1. AuCuSn2 (No. 164), (10-10) surface, 11.0 Å film: GGA-PBEsol vacuum work function 4.41 eV
2. D019 Mg0.75Cd0.25, (0001) surface, 7.6 Å film: GGA-PBEsol vacuum work function 3.90 eV
3. ScGaAlN3 (No. 44), (010) surface, 8.8 Å film: r²SCAN electron affinity (EA) 2.28 eV
4. zinc silicon nitride (No. 166), (11-20) surface, 8.5 Å film: RPBE calculated bandgap energy 1.64 eV
5. wurtzite AlP (P63mc): GGA-PBEsol a-axis length 3.861 Å, unit-cell edge length c 6.339 Å
6. ordered InSe0.5S0.5 (No. 160), isolated sheet, 2 layers: optB88-vdW calculated lowest direct bandgap 1.137 eV
7. rock-salt yttrium monoxide: GGA-PBE heat of formation -2.79 eV per atom
8. Ge4SiC (No. 156), Al atom occupying a Ge lattice site (site 4 of 4), 1 in 16: GGA-PBE DOS within ~0.4 eV of EF 0.146 states/eV per atom